Compound & Space group & Theory & Formation energy [eV per atom] & experimental value \\
\hline
Sc3Pd2Al4 & C2/m & r2SCAN & -0.7 & - \\
tetragonal strontium acetylide & I4/mmm & r2SCAN & -0.1 & formation enthalpy -84.5 kJ/mol (tetragonal, 298 K) \\
AuTh$_{3}$C & Cmcm & r2SCAN & -0.5 & - \\
UTl$_{3}$Cl$_{6}$ & P2$_{1}$/c & r2SCAN+U & -1.6 & - \\
BaSrCl2F2 & P4mm & r2SCAN & -3.6 & - \\
Co$_{2}$La$_{8}$Sr & C2/m & r2SCAN & 0.0 & - \\
Ru$_{2}$Sc$_{3}$Ge$_{3}$ & Cmcm & r2SCAN & -0.8 & - \\
IrBr$_{2}$Cl$_{6}$ & C2/c & r2SCAN+rVV10 & -0.4 & - \\
OsRb$_{6}$F$_{12}$ & R-3 & r2SCAN & -2.5 & - \\
TlPbAcBr6 & P42nm & r2SCAN+rVV10 & -1.5 & - \\
SrZnCr(PO4)2 & P-1 & r2SCAN+U & -2.6 & - \\
CsPtCuH6 & P312 & r2SCAN & -0.2 & - \\
Ag$_{2}$Sr$_{2}$Ba & P2$_{1}$/m & r2SCAN & -0.2 & - \\
CuNi & P4/nmm & r2SCAN & 0.0 & - \\
GaMn$_{6}$CrN$_{2}$ & P4/mmm & r2SCAN & -0.4 & - \\
Ru$_{2}$FrO$_{8}$ & R-3m & r2SCAN & -1.0 & - \\
BiPd$_{5}$Mn & P4/mmm & r2SCAN & -0.3 & - \\
CdHoFrSe$_{3}$ & Cmcm & r2SCAN+rVV10 & -1.6 & - \\
MnBaCsO$_{4}$ & Pnma & r2SCAN+U & -2.2 & - \\
ordered GdBeGe$_{0.5}$Si$_{0.5}$ & P-6m2 & r2SCAN & -0.7 & - \\
SnCaCl$_{6}$ & C2/m & r2SCAN+rVV10 & -1.8 & - \\
Ru5AuGa6 & Immm & r2SCAN & -0.3 & - \\
Y3Ag2In9 & Immm & r2SCAN & -0.4 & - \\
ordered SrTe$_{0.5}$Se$_{2.5}$ & P2$_{1}$2$_{1}$2 & r2SCAN+rVV10 & -1.2 & - \\
MgPd2Zn2Ga2 & R-3m & r2SCAN & -0.4 & - \\
KPuO$_{5}$P & C2/c & r2SCAN+U & -2.9 & - \\
InZr$_{2}$Mg & I4/mmm & r2SCAN & -0.2 & - \\
Y$_{4}$CCl$_{6}$ & Pbam & r2SCAN+rVV10 & -2.2 & - \\
HgAg$_{2}$SrBr$_{6}$ & R3 & r2SCAN+rVV10 & -1.0 & - \\
V3OF11 & Pc & r2SCAN+U+rVV10 & -2.9 & - \\
AcTlNa$_{2}$Br$_{6}$ & R3 & r2SCAN+rVV10 & -1.8 & - \\
SnBiNaS$_{3}$ & P2$_{1}$/m & r2SCAN+rVV10 & -0.7 & - \\